DFT results

r²SCAN+DMFT at 600 K with a fixed double counting, paramagnetic predicts that Ti4Nb2Mn6Ge (space group R-3m) (double counting: fixed, bands: r2scan, kelvin: 600) has a paramagnet's gap by DMFT of 0.0 eV, a paramagnet's largest lasting local moment along one axis by DMFT of 0.62 μB and a largest instantaneous local moment along one axis by DMFT of 2.14 μB. r²SCAN+DMFT at 600 K, paramagnetic predicts that MgSc6VN8 (space group Fm-3m) (double counting: following, bands: r2scan, kelvin: 600) has a paramagnet's gap by DMFT of 0.0 eV, a paramagnet's largest lasting local moment along one axis by DMFT of 0.60 μB and a largest instantaneous local moment along one axis by DMFT of 1.67 μB. PBEsol+DMFT at 600 K with a fixed double counting, paramagnetic gives Cr3TaS8 (space group P-6m2) (double counting: fixed, bands: pbesol, kelvin: 600) a paramagnet's gap by DMFT of 0.0 eV, a mass enhancement by DMFT of 1.19, an electronic heat capacity coefficient γ by DMFT, per formula unit of 8.7 mJ/(mol K²), a lasting local moment by DMFT of 0.38 μB and a largest instantaneous local moment along one axis by DMFT of 2.06 μB. r²SCAN+DMFT at 600 K with a fixed double counting, paramagnetic gives Mn9FeZnAl4B10 (space group Amm2) (double counting: fixed, bands: r2scan, kelvin: 600) a paramagnet's gap by DMFT of 0.0 eV, a paramagnet's largest lasting local moment along one axis by DMFT of 0.67 μB and a largest instantaneous local moment along one axis by DMFT of 1.82 μB. r²SCAN+DMFT at 600 K with a fixed double counting, paramagnetic predicts that Fe7Ni2Al (space group P4/mmm) (double counting: fixed, bands: r2scan, kelvin: 600) has a paramagnet's gap by DMFT of 0.0 eV. r²SCAN+DMFT at 600 K with a fixed double counting, paramagnetic gives Ca2LuY2Co5C5 (space group P42/mmc) a paramagnet's gap by DMFT of 0.0 eV, a largest instantaneous local moment along one axis by DMFT of 1.49 μB and a paramagnet's largest lasting local moment along one axis by DMFT of 0.65 μB. PBEsol+DMFT at 600 K with a fixed double counting, paramagnetic gives Ti5Si2C3 MAX phase a paramagnet's gap by DMFT of 0.0 eV, a mass enhancement by DMFT of 1.11, an electronic heat capacity coefficient γ by DMFT, per formula unit of 6.7 mJ/(mol K²), a largest instantaneous local moment along one axis by DMFT of 1.56 μB and a paramagnet's largest lasting local moment along one axis by DMFT of 0.08 μB. r²SCAN+DMFT at 600 K with a fixed double counting, paramagnetic gives Re3MnC (space group P63mc) (double counting: fixed, bands: r2scan, kelvin: 600) a paramagnet's gap by DMFT of 0.0 eV, a lasting local moment by DMFT of 1.25 μB and an instantaneous local moment by DMFT of 2.46 μB.